Computed values

gas-phase dissociative ionization e⁻ + SiH3(NsBu2) → SiH3⁺ + NsBu2 + 2 e⁻ by PBE0-D3(BJ)//ωB97X-D3(BJ) (remark: not checked against measurements) => E_th (thermochemical, 0 K) 11.73 eV
gas-phase reaction Hf(N(CH3)2)4 → Hf(CH3NCH2)(N(CH3)2)2 + HN(CH3)2 by RPBE//PBE0-D3(BJ) (remark: the same calculation in ωB97M-V missed its lab check on main-group barriers; the saddle lies below the separated products) => Eyring activation enthalpy at 298 K (single step) 146.4 kJ mol⁻¹
gas-phase negative ion formation via e⁻ + SiF2Br2 → SiFBr2⁻ + F by r2SCAN-D4//ωB97X-D3(BJ) (remark: not checked against measurements) => E_th (thermochemical, 0 K) 3.69 eV
hcp Ru(0001) / 7.3 C atoms per nm² / CsCl-type NiAl(110) junction, ordered bottom → top, 13:7 lateral supercell, strained ≤1.1%, close-packed directions in parallel by r2SCAN meta-GGA (remark: an idealized interface; a lower structure may exist) => areal Bader charge density of the C -6.7 e/nm²
gaseous InMe3(NHMe2), name: (dimethylamine)trimethylindium by ωB97X-D3(BJ) => In–C interatomic distance (central atom to ligand) 2.170 angstrom, distance between the indium and nitrogen atoms 2.380 angstrom, narrowest C–In–C angle 118 deg, maximum bond angle θ(C-In-C) 119 deg, smallest angle subtended at indium by its carbon and nitrogen neighbours 96 deg, widest C–In–N angle 97 deg
IrAl (space group Pm-3m), freestanding nanowire (growth direction [100], diameter 1.85 nm), wire stoichiometry Al30Ir30, 60 atoms in the 1D unit cell, temperature 300 K, axial current flow by PBEsol on rescaled r2SCAN geometries (remark: not checked against measurements; the k-mesh may miscount a channel) => ballistic conductance at E − E_F = -0.2 eV 23.4 G₀, ballistic conductance at E − E_F = -0.1 eV 22.2 G₀, ballistic conductance at E − E_F = +0.1 eV 20.6 G₀, ballistic conductance at E − E_F = +0.2 eV 20.0 G₀
adsorbed AlCl3 on CH3-terminated amorphous SiO2, with 4.1 CH3 per nm² bonded to surface Si, undissociated, 0.69 molecules/nm² by rev-vdW-DF2//r2SCAN+rVV10 (remark: not checked against measurements; one small patch, and a learned potential made the glass; counts from the monomer, though the vapour can be largely dimers) => E_slab+ads − E_slab − E_ads,free -1.18 eV
Mo(110) (clean surface), reaction HexSH → C6H13* + S* + H* (in which further bonds part too; HexSH = hexanethiol), 1.12 nm² slab cell, gas phase at 10 Pa by transition-state theory on rev-vdW-DF2//r2SCAN+rVV10 (remark: this method missed its lab check on sticking probabilities; crowded by its periodic images; other bonds change too; with estimated vibrations) => log10 of the site-normalised net rate (s⁻¹) at 150 °C, parallel reactions not considered 3.6, log10 of the site-normalised net rate (s⁻¹) at 250 °C, parallel reactions not considered 4.3, log10 of the site-normalised net rate (s⁻¹) at 350 °C, parallel reactions not considered 4.3, log10 of the site-normalised net rate (s⁻¹) at 450 °C, parallel reactions not considered 4.3
(Sc_Ga)₂ complex at the 180° domain wall lying in the (21-30) plane of wurtzite GaN, IDB* model, kink interval 2½ cells, step mechanism: kink motion, charge: 0, sites: (0.333, 0.667, 0) and (-0.667, -0.333, 0) in nonpolar parent cell coordinates, wall area per defect: 87 Å² by LDA on r2SCAN+rVV10 geometries (remark: not checked against measurements) => defect-to-DW binding energy (positive means attraction) 0.136 eV, energy difference between the two domains (absolute value) 0.000 eV
AbC BcA-stacked parallel PtSe2-on-ZrS2 heterobilayer, stacking sequence read from the bottom up, capital letters denote anions, lattice-matched by strain by rev-vdW-DF2 with spin-orbit coupling (remark: not checked against measurements) => E_VBM(Γ) − E_vac (top side) -5.609 eV, VBM weight on layer 1 from the bottom 0.00 %, VBM weight on layer 2 from the bottom 100 %, E_C(M) − E_vac,top -5.355 eV, layer-projected weight of the conduction band minimum (CBM) on layer 1 from the bottom 99 %, layer-projected weight of the conduction band minimum (CBM) on layer 2 from the bottom 1 %
gas-phase reaction BCl2(OiPr) → BCl(OiPr) + Cl by a collision-limit estimate on ωB97M(2)//PBE0-D3(BJ) (remark: not checked against measurements) => upper limit of log10 k∞ (k∞ in s⁻¹) at 200 °C -38.3, upper limit of log10 k∞ (k∞ in s⁻¹) at 300 °C -28.6, upper limit of log10 k∞ (k∞ in s⁻¹) at 400 °C -21.8
zb-Al0.75Sc0.25N:Y with Y on 8.33% of cation sites, zero stress, one Al32Sc12Y4N48 special quasirandom structure (SQS) by DFT-LDA (remark: not checked against measurements) => ΔE relative to wurtzite 116.5 meV per formula unit
gas-phase reaction SnH3(vinyl) → SnH4 + C2H2 by PBE0-D3(BJ) => magnitude of the imaginary frequency at the transition state 615 cm-1, TS C-H bond distance (cleaving bond) 1.287 angstrom, TS Sn-C bond distance (cleaving bond) 3.113 angstrom, d(Sn-H) of the forming bond in the transition state 1.899 angstrom
single Rh atom on suspended single-layer 1T-HfSe2 with one V_Se in the top face by rev-vdW-DF2 on r2SCAN+rVV10 geometries (remark: the same calculation in r2SCAN+rVV10 missed its lab check) => binding energy at the global-minimum site with respect to the free atom, positive if bound 5.94 eV, energy change from an adatom on the pristine sheet to the most stable site -1.26 eV
amorphous oxide with a metal composition of In:Ga:Zn = 5:1:6, In atom (neighbours O at 2.11, 2.13, 2.14, 2.14 and 2.33 Å; nearest metal Zn at 3.02 Å; 5.2 Å from the defect) at an O vacancy (charge +1; the missing O was bonded to 2 In and 1 Ga; nearest metals Ga at 1.6 Å, In at 2.0 Å, Zn at 3.2 Å, Zn at 3.3 Å and In at 3.3 Å) by HSE06 on r2SCAN geometries (remark: not checked against measurements; a learned potential made the glass; this method's Ga and In couplings were 30 to 70% too small in two measured radicals; the isotropic part lacks core polarization; this form is never the stable one in HSE06) => A_iso(¹¹⁵In) 21.5 MHz, ¹¹⁵In hyperfine coupling tensor principal component (smallest in magnitude) 19.1 MHz, principal ¹¹⁵In hyperfine coupling constant of intermediate magnitude 19.3 MHz, ¹¹⁵In HFCC (largest-magnitude principal component) 26.2 MHz
amorphous In-Zn oxide (In:Zn = 2:1), In atom (neighbours O at 2.07, 2.11, 2.13, 2.21, 2.24 and 2.35 Å; nearest metal Zn at 3.06 Å; 2.6 Å from the defect) at interstitial H (charge +1; as a hydroxyl; nearest metals Zn at 2.3 Å, In at 2.6 Å, In at 2.6 Å, Zn at 2.6 Å and In at 2.9 Å) by HSE06 on r2SCAN geometries (remark: such values missed their lab check, which had only other elements; a learned potential made the glass) => ¹¹⁵In C_Q 220 MHz, EFG asymmetry parameter η 0.62
the product complex of the gas-phase ligand exchange IrF6 + SiH2Cl2 → IrClF5 + SiH2ClF, quartet by ωB97X-D3(BJ) => distance between the Si and F atoms that become bonded in the reaction 1.58 angstrom, bond order (Mayer) of the Si–F bond formed on going from reactants to products 1.17
W(110) (clean surface), tetrakis(dimethylamido)hafnium adsorbed on a full inhibitor layer of 1,2-ethanedithiol (bound by ethanedithiol → C2H4* + 2 S* + H2; 2.0 per nm²), supercell area of 1.48 nm² by transition-state theory on rev-vdW-DF2//r2SCAN+rVV10 (remark: not checked against measurements; the inhibitors move aside, over an unknown barrier; with estimated vibrations) => log10 of the rate coefficient for molecular desorption in s⁻¹ at 150 °C 12.6
hydroxylated monoclinic HfO2(-111), with 2.3 terminal OH and 2.3 bridging OH per nm², surface Hf atom (bonded to 6 O, and to O of the adsorbate; 1.8 Å below the adsorbate-free surface's top heavy atom; one of 2 alike) beside the adsorbed product of the step OH* + MeSO3H → O3SMe* + H2O, coverage 0.76 per nm² by r2SCAN on r2SCAN+rVV10 geometries (remark: the product may have lower forms) => Bader effective charge of hafnium in the ground state 2.67 e, Bader charge of Hf with the core hole (hole charge included) 2.82 e
H2 on unpassivated amorphous InGaZnO4, undissociated, 0.86 molecules/nm² by r2SCAN+rVV10 (remark: one small patch, and a learned potential made the glass) => net Bader charge of the adsorbate 0.03 e, VL shift upon adsorption -0.18 eV
monoclinic ZrO2 (space group P21/c), Al substituting for Zr (Al_Zr), M_tot = 1 μ_B at q = 0, M_tot = 0 μ_B at q = -1 by r2SCAN + one-dimensional multiphonon theory with HSE06 coupling (remark: the same atoms are lower as another defect; the host also self-traps holes; from an extrapolated curve; near or past the s-wave limit, so it only shows fast capture; such values missed their lab check badly, and real capture can be far faster) => σ_p (direct multiphonon, 300 K, q = -1) 7.2e-14 cm²
proton sitting on O at the 180° domain wall parallel to (010) in the polar orthorhombic Pca2₁ phase of HfO2, with the tetragonal pattern reversed and the polar layers in register, which is locally Pbca, charge +1, defect at (0.25, 0.75, 0.25) of the non-polar parent's cell, 3-fold O site, one defect per 53 Å² of wall, wall moving with oxygen staying in its cation tetrahedron by r2SCAN+rVV10 (remark: not checked against measurements) => domain-wall motion barrier without the defect, for the same wall area 2.124 eV
adsorbed Mo(CO)2 on Si-terminated Mo3Si(110) by rev-vdW-DF2 => nearest-neighbor distance from adsorbate Mo to surface Mo 2.54 angstrom, nearest-neighbour Mo_ads–Si_surf distance 2.60 angstrom, largest Mo-C bond length inside the adsorbate 2.02 angstrom, C–O bond length in the adsorbate 1.16 angstrom
bare Si(100), with buckled dimers (p(2×2)), surface Si atom (bonded to 3 Si, and to C of the adsorbate; 0.3 Å below the adsorbate-free surface's top heavy atom) beside intact adsorbed RuCp2, coverage 0.85 per nm² by r2SCAN+rVV10 (remark: partly dissociated, with a bond stretched by over 18%) => smallest bonded Si–Si distance 2.35 angstrom, Si-Si bond length (max) 2.36 angstrom, interatomic distance of the Si-C bond (substrate to adsorbate) 1.91 angstrom